DFT results

Formula  Space group  Case  Theory  Remark  Result
YSi2  P6/mmm  +2% uniaxial strain along [0001]  mBEEF  doubtful  ΔE vs. the undeformed cell 1.844 meV atom⁻¹
Pd10InHgSe2  I4/mmm  -1% biaxial strain in the (001) plane  PET-MAD-S 1.6 (machine-learned potential)  -  ΔE vs. the undeformed cell 1.527 meV atom⁻¹; average in-plane normal stress (+ tensile, − compressive) -1.483 GPa
Ag-Cu-Al compound Ag2Cu2Al  Imm2  -2% uniaxial strain parallel to [100]  r2SCAN  doubtful  ΔE vs. the undeformed cell 0.944 meV atom⁻¹
PaRu2In  Fm-3m  -0.8% biaxial strain in the (001) plane  PBEsol  -  ΔE vs. the undeformed cell -0.018 meV atom⁻¹; average in-plane normal stress (+ tensile, − compressive) -0.152 GPa
Sn3Ge12Pb  P3m1  +1% uniaxial strain parallel to [11-20]  r2SCAN  -  ΔE vs. the undeformed cell 0.601 meV atom⁻¹; tension-positive uniaxial stress 0.907 GPa
In2W3O12  Pbcn  +3% biaxial strain in the (001) plane, other dimensions held  r2SCAN  -  ΔE vs. the undeformed cell 8.890 meV atom⁻¹; average in-plane normal stress (+ tensile, − compressive) 2.723 GPa
C6H10S2  P21/c  -0.75% biaxial strain in the (001) plane  PET-OMAD-S+D3(BJ) (machine-learned potential)  -  ΔE vs. the undeformed cell 0.066 meV atom⁻¹; average in-plane normal stress (+ tensile, − compressive) -0.156 GPa
Cs2NiBrCl5  I4mm  under biaxial strain of -1.2% in the (001) plane  PBEsol  -  ΔE vs. the undeformed cell 0.694 meV atom⁻¹; average in-plane normal stress (+ tensile, − compressive) -0.258 GPa